First-principles data

According to r²SCAN+rVV10, ordered LiInTe0.5Se1.5 (space group C2) has an E_f of -0.95 eV atom⁻¹.